Computed values

When a La substitutional on Zr next to a N substitutional on O in HfZrO₄ in Pc, no. 7 (polar orthorhombic phase, Hf and Zr in alternate (001) planes, charge +1, spin 1/2, on the O site with 2 Hf and 2 Zr at a mean 2.19 Å, about C1 symmetry, nucleus: Zr with 6 O at 1.97 to 2.25 Å and 1 N at 2.17 Å, 2.17 Å from the atom with the most spin) is calculated with HSE (remark: the sign means little, as η is near 1), the quadrupolar coupling constant of ⁹¹Zr is 40.0 MHz and the quadrupolar asymmetry parameter η_Q is 0.97.